Calculated properties

[transition-state theory on rev-vdW-DF2//r2SCAN+rVV10] (111) surface of silicon with every outermost atom terminated by a single hydrogen atom, etch step (*Si)SiHCl2 + HCl(g) → *SiH + SiHCl3(g) (HCl breaking the last Si-Si back bond), 1.15 nm² surface cell (remark: r2SCAN+rVV10 missed its lab check on barriers): log10 of the elementary-step rate per free surface site in s⁻¹ from the gas at p = 1 Torr and T = 25 °C = -18.6, log10 of the elementary-step rate per free surface site in s⁻¹ from the gas at p = 1 Torr and T = 250 °C = -9.6, log10 of the elementary-step rate per free surface site in s⁻¹ from the gas at p = 1 Torr and T = 600 °C = -4.6, log10(k/s⁻¹) for barrier crossing from the adsorbed state at 25 °C = -12.8, log10(k/s⁻¹) for barrier crossing from the adsorbed state at 250 °C = -2.5
[transition-state theory on r2SCAN+rVV10] SiO2(101) surface (α-cristobalite) bearing 4.9 OH/nm² as single silanols, reaction O-SiMe2(NMe2)* + H2O2 → O-SiMe(NMe2)(OMe)* + H2O (oxidant's insertion; following O-H* + SiMe2(NMe2)2 → O-SiMe2(NMe2)* + HNMe2; the grafted Si is bonded to one O of the surface), 1.63 nm² surface cell (remark: not checked against measurements; a structure isn't fully relaxed): common logarithm of the barrier-crossing frequency per free site, in s⁻¹, from the gas at 1 Torr and 100 °C = -14.4, common logarithm of the barrier-crossing frequency per free site, in s⁻¹, from the gas at 1 Torr and 200 °C = -11.0, common logarithm of the barrier-crossing frequency per free site, in s⁻¹, from the gas at 1 Torr and 300 °C = -8.8, common logarithm of the barrier-crossing frequency per free site, in s⁻¹, from the gas at 1 Torr and 400 °C = -7.2, log10(k/s⁻¹) from the adsorbed state at 100 °C = -11.8, log10(k/s⁻¹) from the adsorbed state at 200 °C = -6.6
[transition-state theory on r2SCAN+rVV10] InP(100)-(2×2), ending in P dimers with one H each, etch step *PH + HF(g) → F (on 2 In) + *PH-H (HF splitting its H-F bond), 1.39 nm² surface cell (remark: not checked against measurements): log10 of the gas-surface reaction rate per open site in s⁻¹ at 1 Torr and 25 °C, gas phase as the initial state = -0.4, log10 of the gas-surface reaction rate per open site in s⁻¹ at 1 Torr and 250 °C, gas phase as the initial state = 0.9, log10 of the gas-surface reaction rate per open site in s⁻¹ at 1 Torr and 600 °C, gas phase as the initial state = 1.7, log10(k/s⁻¹) from the adsorbed state at 25 °C = 2.6, log10(k/s⁻¹) from the adsorbed state at 250 °C = 6.5, log10(k/s⁻¹) from the adsorbed state at 600 °C = 8.5
[transition-state theory on HSE06-D3(BJ)//r2SCAN+rVV10] p(2×2) buckled-dimer reconstruction of clean Ge(100), etch step CH2F2(g) → CH2F (on 1 Ge) + F (on 1 Ge) (CH2F2 breaking its C-F bond), 1.28 nm² surface cell (remark: not checked against measurements): log10 of the elementary-step rate per free surface site in s⁻¹ from the gas at p = 1 Torr and T = 25 °C = -9.2, log10 of the elementary-step rate per free surface site in s⁻¹ from the gas at p = 1 Torr and T = 250 °C = -4.4, log10 of the elementary-step rate per free surface site in s⁻¹ from the gas at p = 1 Torr and T = 600 °C = -1.5, log10(k/s⁻¹) for barrier crossing from the adsorbed state at 25 °C = -2.8, log10(k/s⁻¹) for barrier crossing from the adsorbed state at 250 °C = 3.6, log10(k/s⁻¹) for barrier crossing from the adsorbed state at 600 °C = 7.1
[transition-state theory on r2SCAN+rVV10] β-Si3N4(0001) with 6.0 NH2 and 6.0 NH per nm², etch step (*N)2ZrF2 + H2O(g) → (*N)ZrF2(OH) + *NH (H2O breaking the Zr-N back bond; once the site has reacted with 1 HF; Zr in place of the reacting Si atom; the site also has a dative bond to *NH; the site also has a dative bond to *NH2), 1.50 nm² cell (remark: this method missed its lab check on barriers): log10 of the elementary-step rate per free surface site in s⁻¹ from the gas at p = 1 Torr and T = 250 °C = -4.4, log10 of the elementary-step rate per free surface site in s⁻¹ from the gas at p = 1 Torr and T = 600 °C = -1.9, log10(k/s⁻¹) for barrier crossing from the adsorbed state at 25 °C = -8.9, log10(k/s⁻¹) for barrier crossing from the adsorbed state at 250 °C = -0.1, log10(k/s⁻¹) for barrier crossing from the adsorbed state at 600 °C = 4.5
[transition-state theory on HSE06-D3(BJ)//r2SCAN+rVV10] H-terminated Si(001)-(2×1) except at the reaction site, reaction SiHCl3(g) → SiCl3* + H* (dissociative adsorption; SiCl3 goes to the Si atom and H to the Ge atom) at the two atoms of one dimer (bare Si and bare Ge), 2.36 nm² surface cell (remark: r2SCAN+rVV10 missed its lab check on barriers): common logarithm of the barrier-crossing frequency per free site, in s⁻¹, from the gas at 1 Torr and 400 °C = 0.4, common logarithm of the barrier-crossing frequency per free site, in s⁻¹, from the gas at 1 Torr and 600 °C = 0.6, common logarithm of the barrier-crossing frequency per free site, in s⁻¹, from the gas at 1 Torr and 800 °C = 0.8, common logarithm of the barrier-crossing frequency per free site, in s⁻¹, from the gas at 1 Torr and 1000 °C = 1.0, log10(k/s⁻¹) from the adsorbed state at 400 °C = 7.7, log10(k/s⁻¹) from the adsorbed state at 600 °C = 8.7
[transition-state theory on ωB97M-V//r2SCAN+rVV10] fluorinated anatase TiO2(001), with 4.7 terminal F per nm², etch step HF(g) → F (on 1 Ti) + H (on 1 O) (HF splitting its H-F bond, starting over Ti and O), 1.28 nm² surface cell (remark: not checked against measurements): log10 of the gas-surface reaction rate per open site in s⁻¹ at 1 Torr and 600 °C, gas phase as the initial state = 4.4, log10(k/s⁻¹) from the adsorbed state at 25 °C = 11.6, log10(k/s⁻¹) from the adsorbed state at 250 °C = 11.9, log10(k/s⁻¹) from the adsorbed state at 600 °C = 12.1
[transition-state theory on HSE06-D3(BJ)//r2SCAN+rVV10 with a CCSD(T) cluster correction] otherwise H-terminated diamond (111) surface, reaction H(g) + CH3* → CH2* + H2(g) (abstraction by a radical) at a surface C atom, H bonded to a neighbouring C, A = 0.88 nm² per cell (remark: r2SCAN+rVV10 missed its lab check on barriers): common logarithm of the barrier-crossing frequency per free site, in s⁻¹, from the gas at 1 Torr and 700 °C = 2.7, common logarithm of the barrier-crossing frequency per free site, in s⁻¹, from the gas at 1 Torr and 900 °C = 3.1, common logarithm of the barrier-crossing frequency per free site, in s⁻¹, from the gas at 1 Torr and 1100 °C = 3.4
[transition-state theory on r2SCAN+rVV10] otherwise clean (110)-oriented GaAs surface, reaction H2(g) + CH3* → H* + CH4(g) (exchange with a surface group; the molecule's H atom bonds to the surface group's C atom, and the rest of the molecule stays on the surface) at a surface Ga atom, H bonded to a neighbouring As, A = 1.35 nm² per cell (remark: not checked against measurements): common logarithm of the barrier-crossing frequency per free site, in s⁻¹, from the gas at 1 Torr and 400 °C = -6.2, common logarithm of the barrier-crossing frequency per free site, in s⁻¹, from the gas at 1 Torr and 550 °C = -4.5, common logarithm of the barrier-crossing frequency per free site, in s⁻¹, from the gas at 1 Torr and 700 °C = -3.3
[transition-state theory on rev-vdW-DF2//r2SCAN+rVV10] bare GaN(10-10), etch step CH3F(g) → CH3 (on 1 N) + F (on 1 Ga) (CH3F breaking its C-F bond), 0.99 nm² cell (remark: not checked against measurements): log10 of the elementary-step rate per free surface site in s⁻¹ from the gas at p = 1 Torr and T = 25 °C = -7.7, log10 of the elementary-step rate per free surface site in s⁻¹ from the gas at p = 1 Torr and T = 250 °C = -3.3, log10 of the elementary-step rate per free surface site in s⁻¹ from the gas at p = 1 Torr and T = 600 °C = -0.6, log10(k/s⁻¹) for barrier crossing from the adsorbed state at 25 °C = -5.8, log10(k/s⁻¹) for barrier crossing from the adsorbed state at 250 °C = 2.0, log10(k/s⁻¹) for barrier crossing from the adsorbed state at 600 °C = 6.2
[transition-state theory on HSE06-D3(BJ)//r2SCAN+rVV10] hydrogen-covered 4H-SiC(000-1), reaction NH3(g) + H* → NH2* + H2(g) (exchange with a surface group; the two bonds swap partners) at a surface C atom, 0.98 nm² surface cell (remark: not checked against measurements): common logarithm of the barrier-crossing frequency per free site, in s⁻¹, from the gas at 1 Torr and 1100 °C = -9.1, common logarithm of the barrier-crossing frequency per free site, in s⁻¹, from the gas at 1 Torr and 1350 °C = -6.4, common logarithm of the barrier-crossing frequency per free site, in s⁻¹, from the gas at 1 Torr and 1600 °C = -4.4
[transition-state theory on RPBE//r2SCAN+rVV10] amorphous HfF4, ligand transfer F* + SiCl4 → Cl* + SiFCl3, which hands Cl to a top Hf atom (originally bonded to 6 F), 1.39 nm² cell (remark: r2SCAN+rVV10 missed its lab check on barriers; one site of one small amorphous model): log10 of the gas-surface reaction rate per open site in s⁻¹ at 1 Torr and 150 °C, gas phase as the initial state = -16.8, log10 of the gas-surface reaction rate per open site in s⁻¹ at 1 Torr and 250 °C, gas phase as the initial state = -13.5, log10 of the gas-surface reaction rate per open site in s⁻¹ at 1 Torr and 350 °C, gas phase as the initial state = -11.3